Simulation summary

Cs2ZnCl2Br2 in I4/mmm was studied in r2SCAN+D3(BJ), where its cell volume per atom equals 32.5 Å^3/atom.